Compound; Symmetry; Case; Method; Remark; Result
(0001)-oriented trigonal Cu3In2 surface; No. 164; 16.1 Å thick; r²SCAN; -; work function 4.21 eV
orthorhombic Ti8Al7Ge; No. 74; distant dopant pair; HISS; -; density of states N(E) averaged over approximately E_F ± 0.4 eV 0.472 states/eV per atom
NaNbS6; Cc; -; r2SCAN+D3(BJ)-ATM; -; "calculated widest band gap in the vicinity of the Fermi level 1.859 eV; calculated electronic gap between occupied and empty levels 1.859 eV"
BiNbO4; P-1; Sc substituting for Nb (site 1 of 2), 1 in 4; HSE06; -; substitution energy 1.79 eV
monoclinic RaBiSbO6; No. 5; -; r²SCAN; -; average volume per atom 17.3 Å3/atom
Sc2RuZn2; I4/mmm; -; MACE-MPA-0 (machine-learned potential); -; average volume per atom 16.9 Å3/atom
orthorhombic Hg3SSeTe; No. 44; neutral vacant mercury site (next to 2 S and 2 Se), 30-atom simulation cell, with respect to the elemental phases; r²SCAN; doubtful; energy of formation 2.06 eV
BaSI; C2/m; (010) surface, 6.4 Å film; HSE06; -; surface formation energy 0.19 J m⁻²
monoclinic RuBi2O6; No. 12; substitutional tin on the bismuth site (8-fold site), 1-in-8 replacement; GGA-PBEsol; -; density of states N(E) averaged over approximately E_F ± 0.4 eV 0.351 states/eV per atom
monoclinic Sc4GeBiTe2; No. 10; -; r²SCAN; -; formation enthalpy -1.15 eV atom⁻¹
(11-20)-oriented rhombohedral MgCd3ZnTe5 surface; No. 160; 6.8 Å thick; LDA; -; E_vac − E_VBM 5.47 eV
Sc2SbAsS6; Pm; -; rVV10; -; electron band mass 0.77 m₀
tetragonal Co8Ni; No. 139; neutral nickel-on-cobalt antisite (next to 11 Co and 1 Ni), 27-atom cell, Co-rich growth conditions; GGA-PBEsol; -; energy of formation -0.22 eV
orthorhombic Zn6SSe5; No. 25; substitutional indium on the zinc site (site 3 of 4), 1-in-24 replacement; HSE06; -; substitution energy 1.95 eV
orthorhombic GaAl7As8; No. 38; substitutional silicon on the aluminum site (site 4 of 4), 1-in-21 replacement; r²SCAN; -; "a 4.016 angstrom; b 16.02 angstrom; c-axis lattice parameter 11.32 angstrom; mean dopant-site bond length (CN = 4) 2.399 angstrom; relative change in mean atomic volume -0.464 %"
orthorhombic CsCaHClF; No. 47; -; GGA-PBEsol; -; "Hill shear modulus 18.62 GPa; modulus of elasticity (Hill average) 46.71 GPa; Hill-averaged Poisson ratio 0.255; longitudinal wave velocity of the polycrystalline aggregate 4.172 km/s; v_t (polycrystal) 2.394 km/s; Debye temperature derived from elastic moduli 277.0 K"